Calculated properties

* lithium azide (LiN3): r2SCAN density 1.85 g/cc [experiment: density 1.83 g/cm³ (298 K)]
* trigonal potassium hexafluoroplumbate in P-31c: PBEsol density 3.73 g/cc
* trigonal Ag3O in P-31m: r2SCAN density 9.25 g/cc, energy above the convex hull of competing phases -17 meV atom⁻¹, cohesive energy of the solid 2.99 eV atom⁻¹, DOS at the Fermi level 0.14 per eV per atom
* orthorhombic MgPtGe in Pnma: PBEsol density 8.79 g/cc, DOS at the Fermi level 0.39 per eV per atom
* orthorhombic TiSnO4 in Pnc2: r2SCAN density 5.75 g/cc, cohesive energy of the solid 5.79 eV atom⁻¹
* orthorhombic Na3ReO2N2 in Fmm2: r2SCAN+rVV10 density 4.14 g/cc, energy above the convex hull of competing phases -12 meV atom⁻¹, cohesive energy of the solid 4.52 eV atom⁻¹
* trigonal CaMgZnN2 in P-3m1: r2SCAN density 4.14 g/cc, energy above the convex hull of competing phases 19 meV atom⁻¹, cohesive energy of the solid 3.73 eV atom⁻¹
* monoclinic Nb3AsTeI5 in Pm: r2SCAN+rVV10 density 5.46 g/cc, energy above the convex hull of competing phases 95 meV atom⁻¹, cohesive energy of the solid 3.90 eV atom⁻¹
* monoclinic RbVMoO6 in Cc: r2SCAN density 4.20 g/cc
* hexagonal LiMg2Ga in P63/mmc: r2SCAN density 2.68 g/cc, energy above the convex hull of competing phases 31 meV atom⁻¹, cohesive energy of the solid 2.13 eV atom⁻¹, DOS at the Fermi level 0.21 per eV per atom
* NaS2O3 in C2: r2SCAN+rVV10 density 2.32 g/cc, energy above the convex hull of competing phases 89 meV atom⁻¹, cohesive energy of the solid 4.04 eV atom⁻¹
* CaSnN2 in R-3m: r2SCAN density 5.94 g/cc, energy above the convex hull of competing phases -85 meV atom⁻¹, cohesive energy of the solid 4.33 eV atom⁻¹
* K2SiTe3 in P21/m: r2SCAN+rVV10 density 3.78 g/cc, energy above the convex hull of competing phases 119 meV atom⁻¹, cohesive energy of the solid 3.03 eV atom⁻¹, DOS at the Fermi level 0.14 per eV per atom
* orthorhombic BaInAsS in Cmc21: r2SCAN density 4.98 g/cc, energy above the convex hull of competing phases 128 meV atom⁻¹, cohesive energy of the solid 3.84 eV atom⁻¹
* tetragonal Ba2MgSi in P4/nmm: r2SCAN density 3.66 g/cc, cohesive energy of the solid 2.93 eV atom⁻¹
* Zr2TiN3 in Immm: r2SCAN density 6.68 g/cc, DOS at the Fermi level 0.383 per eV per atom
* CaMg2SbN in P4/mmm: r2SCAN density 4.00 g/cc
* cubic SrNiH3 in Pm-3m: r2SCAN density 5.08 g/cc, energy above the convex hull of competing phases 27 meV atom⁻¹, cohesive energy of the solid 3.15 eV atom⁻¹, DOS at the Fermi level 0.18 per eV per atom
* Ta2Ni3S8 in Pbam: r2SCAN density 5.37 g/cc, energy above the convex hull of competing phases -33 meV atom⁻¹, cohesive energy of the solid 4.99 eV atom⁻¹
* AgTl2Bi2 in Amm2: r2SCAN density 10.67 g/cc, energy above the convex hull of competing phases 110 meV atom⁻¹, cohesive energy of the solid 2.23 eV atom⁻¹, DOS at the Fermi level 0.46 per eV per atom
* orthorhombic YbPtZn in Pnma: r2SCAN density 12.57 g/cc, energy above the convex hull of competing phases -59 meV atom⁻¹, cohesive energy of the solid 4.04 eV atom⁻¹, DOS at the Fermi level 0.65 per eV per atom
* orthorhombic LuTe2 in Immm: r2SCAN+rVV10 density 8.26 g/cc, energy above the convex hull of competing phases 37 meV atom⁻¹, cohesive energy of the solid 4.45 eV atom⁻¹, DOS at the Fermi level 0.29 per eV per atom
* AgNO3·H2O in C2: r2SCAN+D4 density 3.60 g/cc
* Sc2Hf3Si3 in P63/mcm: r2SCAN density 7.98 g/cc, energy above the convex hull of competing phases 35 meV atom⁻¹, cohesive energy of the solid 5.93 eV atom⁻¹, DOS at the Fermi level 0.38 per eV per atom